Crystal, Symmetry, System, Functional, Result
TiVGe, I4/mmm, "neutral N interstitial, 30-atom cell, from the pure elements", r²SCAN, formation energy E_f -2.40 eV
sodium nickel lead oxide (Na2NiPbO4), #10, "F substitutional on O (FO) (next to 3 Na, 2 Ni and 1 Pb), 6.25% F substitution", GGA-PBEsol, total spin magnetic moment of the cell 8.944 Bohr magnetons; maximum atom-resolved spin moment 1.589 Bohr magnetons
Cs3Na3As2, R-3m, "neutral Na vacancy, 32-atom cell", r²SCAN+D3(BJ), total spin magnetic moment of the cell 1 Bohr magnetons; maximum atom-resolved spin moment 0.271 Bohr magnetons
hexagonal perovskite Ba5Nb4O15, -, "Mn substitutional on Nb (MnNb) (3-fold site), 1 in every 4 substituted", SCAN, total spin magnetic moment of the cell 2 Bohr magnetons; maximum atom-resolved spin moment 1.972 Bohr magnetons